Simulation summary

Sn$_{6}$PTe$_{3}$Se$_{2}$ (space group C2/m) / r2SCAN+rVV10 / mean Bader charge (Sn): 0.79 e / mean Bader charge (P): -0.99 e / mean Bader charge (Te): -0.66 e / mean Bader charge (Se): -0.87 e
SrPdAlSi$_{2}$ (space group I$\bar{4}$m2) / DFT-r2SCAN / mean Bader charge (Sr): 1.33 e / mean Bader charge (Pd): -0.89 e / mean Bader charge (Al): 1.78 e / mean Bader charge (Si): -1.11 e
RbNaHgCl$_{4}$ (space group P2$_{1}$/m) / r2SCAN+rVV10 / mean Bader charge (Rb): 0.88 e / mean Bader charge (Na): 0.88 e / mean Bader charge (Hg): 0.84 e / mean Bader charge (Cl): -0.65 e
NaTbSe$_{2}$ (space group R$\bar{3}$m) / r2SCAN+rVV10 / mean Bader charge (Na): 0.86 e / mean Bader charge (Tb): 1.88 e / mean Bader charge (Se): -1.37 e
C$_{14}$H$_{28}$N$_{2}$O$_{8}$ (space group P$\bar{1}$) / r2SCAN+rVV10 / mean Bader charge (C): 0.59 e / mean Bader charge (H): 0.15 e / mean Bader charge (O): -1.27 e / mean Bader charge (N): -1.11 e
Sc$_{2}$IO$_{6}$ (space group P4$_{2}$/mnm) / DFT-r2SCAN / mean Bader charge (Sc): 2.13 e / mean Bader charge (I): 3.09 e / mean Bader charge (O): -1.23 e
Sr$_{2}$SnS$_{4}$ (space group Ama2) / r2SCAN+rVV10 / mean Bader charge (Sr): 1.56 e / mean Bader charge (Sn): 1.55 e / mean Bader charge (S): -1.17 e
Ba$_{3}$PdAg (space group Cmcm) / DFT-r2SCAN / mean Bader charge (Ba): 1.01 e / mean Bader charge (Pd): -1.65 e / mean Bader charge (Ag): -1.39 e
Mo$_{2}$Al$_{8}$Si (space group C2/m) / DFT-r2SCAN / mean Bader charge (Mo): -2.59 e / mean Bader charge (Al): 0.72 e / mean Bader charge (Si): -0.59 e
BaMgPt$_{2}$Sn (space group I$\bar{4}$m2) / DFT-r2SCAN / mean Bader charge (Ba): 1.29 e / mean Bader charge (Mg): 1.55 e / mean Bader charge (Pt): -1.58 e / mean Bader charge (Sn): 0.30 e
La$_{8}$IrPd$_{2}$ (space group C2/m) / DFT-r2SCAN / mean Bader charge (La): 0.71 e / mean Bader charge (Ir): -2.03 e / mean Bader charge (Pd): -1.83 e
spinel Yb$_{2}$MnSe$_{4}$ / r2SCAN+rVV10 / mean Bader charge (Yb): 1.75 e / mean Bader charge (Mn): 1.19 e / mean Bader charge (Se): -1.17 e
RbPb2P5O15 (space group Pc) / DFT-r2SCAN / mean Bader charge (Rb): 0.90 e / mean Bader charge (Pb): 1.60 e / mean Bader charge (P): 3.86 e / mean Bader charge (O): -1.56 e
Zr$_{2}$MoCu (space group Fm$\bar{3}$m) / DFT-r2SCAN / mean Bader charge (Zr): 1.20 e / mean Bader charge (Mo): -1.43 e / mean Bader charge (Cu): -0.96 e
LiHg$_{2}$GaCl$_{4}$ (space group Fddd) / r2SCAN+rVV10 / mean Bader charge (Li): 0.91 e / mean Bader charge (Hg): 0.02 e / mean Bader charge (Ga): 1.64 e / mean Bader charge (Cl): -0.65 e
CaMg$_{3}$Ir (space group P2$_{1}$/m) / DFT-r2SCAN / mean Bader charge (Ca): 1.33 e / mean Bader charge (Mg): 0.79 e / mean Bader charge (Ir): -3.69 e
TmNi4Au (space group F-43m) / DFT-r2SCAN / mean Bader charge (Tm): 1.63 e / mean Bader charge (Ni): -0.23 e / mean Bader charge (Au): -0.71 e
CsCoF$_{4}$ (space group I4/mcm) / r2SCAN+U / mean Bader charge (Cs): 0.94 e / mean Bader charge (Co): 2.00 e / mean Bader charge (F): -0.74 e
trigonal NaTlPbCl6 (space group P-31c, No. 163) / r2SCAN+rVV10 / mean Bader charge (Na): 0.89 e / mean Bader charge (Tl): 1.41 e / mean Bader charge (Pb): 1.34 e / mean Bader charge (Cl): -0.61 e
Sc$_{6}$Pd$_{2}$S (space group P2$_{1}$/c) / DFT-r2SCAN / mean Bader charge (Sc): 1.21 e / mean Bader charge (Pd): -2.77 e / mean Bader charge (S): -1.76 e
LiCoPtS$_{4}$ (space group Imma) / DFT-r2SCAN / mean Bader charge (Li): 0.88 e / mean Bader charge (Co): 0.84 e / mean Bader charge (Pt): 0.54 e / mean Bader charge (S): -0.56 e
Ba$_{3}$MgTiWO$_{9}$ (space group P6$_{3}$mc) / DFT-r2SCAN / mean Bader charge (Ba): 1.61 e / mean Bader charge (Mg): 1.77 e / mean Bader charge (Ti): 2.24 e / mean Bader charge (W): 3.07 e / mean Bader charge (O): -1.32 e
YAu$_{2}$ZnAl (space group I$\bar{4}$m2) / DFT-r2SCAN / mean Bader charge (Y): 1.85 e / mean Bader charge (Au): -1.85 e / mean Bader charge (Zn): 0.20 e / mean Bader charge (Al): 1.66 e
La$_{8}$RhIr$_{5}$ (space group I$\bar{4}$) / DFT-r2SCAN / mean Bader charge (La): 1.33 e / mean Bader charge (Rh): -1.59 e / mean Bader charge (Ir): -1.82 e